Simulation summary

Q: What does r²SCAN+rVV10 give for a (100) slab of Cd₄HgS₄Te [Imm2] (film thickness 8.5 Å)?
A: The ionization potential is 5.5 eV.

Task: estimate the PBEsol result for the (100) surface of Hg5S2Se2Te [I-4m2] (6.5 Å film).
Answer: ionization potential 5.1 eV

Q: What does HISS+SOC give for a (100) slab of Ca₂CdAsBi [Cmc2₁] (film thickness 4.5 Å)?
A: The ionization potential is 3.9 eV.

Q: What does HSE06+D3 give for a two-dimensional crystal of PtSSe [R3̄m] (4 layers thick)?
A: The ionization potential is 6.0 eV.